Calculations on the (010) surface of MgCdTe2 in Cm (4.6 Å film) with PET-OMAD-S+D3(BJ) (machine-learned potential) yield a surface energy per unit area of 0.46 J/m².
Calculations on ordered MgAs0.75P1.25 in P1, no. 1 with PBEsol yield an electron band mass of 0.48 m0.
With MVS, we obtain for Ca substituting for Mg (site 1 of 2) in Mg2MoInO6 in R3, no. 146 (substitution level 1/8) a total magnetic moment per cell of 4 μB and a largest single-site spin moment (m_max) of 0.877 μB.
With r2SCAN+D3(BJ)-ATM, we obtain for Te substituting for Se (site 1 of 2) in Y8C3NSe4 in R-3m, no. 166 (substitution level 1/8) (remark: doubtful: it includes the strain energy of another functional's geometry) a ΔE_sub of 1.62 eV.
Calculations on a (100)-oriented surface of CsNaHgTe2 in I-4m2, no. 119 (7.1-Å-thick slab) with HSE06 yield an ionization potential of 4.42 eV.
With PBEsol, we obtain for Ru substituting for Ga (site 2 of 2) in CaGa4O7 in C2/c (1 in 16) a total magnetic moment per cell of 1 μB.
With HSE06+D3, we obtain for MgI2 in P3m1, no. 156 an electron band mass of 0.52 m0.
Calculations on Bi substituting for Sn in SnSi5C6 in Pmm2 (1 in 6) with r2SCAN+SOC (remark: doubtful) yield a ΔE_sub of 3.18 eV.
With PET-OMat-S+D3(BJ) (machine-learned potential), we obtain for AuGaS2 in Ibam, no. 72 a G_VRH of 16.67 GPa, a Young's modulus (Voigt–Reuss–Hill average) of 42.28 GPa, a maximum zone-centre phonon frequency ω_max of the modelled cell of 380.4 cm^-1 and a Poisson's ratio (Hill) of 0.268.
With r²SCAN, we obtain for a neutral Se-on-Pd antisite (12-fold site) in Pd5SnSe in P4/mmm (28-atom cell) an average DOS within approximately ±0.4 eV of the Fermi level of 0.518 states/eV per atom.
With MACE-MPA-0 (machine-learned potential), we obtain for a neutral V vacancy in TaV2Mn3 in P4/mmm (24-atom cell, from the pure elements) an E_form of 3.43 eV.
With r²SCAN, we obtain for a (11-20)-oriented surface of LaInO3 in P63/mmc, no. 194 (7.6-Å-thick slab) a surface energy per unit area of 0.99 J/m².
With r²SCAN, we obtain for Mg substituting for Al in ordered In0.5Al0.5As in P3m1, no. 156 (substitution level 1/9) a ΔE_sub of 0.38 eV.
With HSE06, we obtain for a (110)-oriented surface of Y2CuGa in Fm-3m, no. 225 (12.3-Å-thick slab) (remark: doubtful) an average DOS within approximately ±0.2 eV of the Fermi level of 0.424 states/eV per atom.
Calculations on Pb substituting for As in AuBi2As in R3m, no. 160 (substitution level 1/7) with vdW-DF-C09 yield an average DOS within approximately ±0.4 eV of the Fermi level of 0.449 states/eV per atom.
With PET-OMat-S (machine-learned potential), we obtain for Ti8CuNi2Pt in I4/mmm a G_VRH of 51.76 GPa, a Young's modulus (Voigt–Reuss–Hill average) of 137.9 GPa, a maximum zone-centre phonon frequency ω_max of the modelled cell of 310.4 cm^-1, an alloy formation enthalpy from the P4/mmm parent compounds Ti4NiPt and Ti4CuNi of -7.509 meV/atom, a Poisson's ratio (Hill) of 0.332 and a longitudinal acoustic velocity (polycrystalline average) of 5.460 km/s.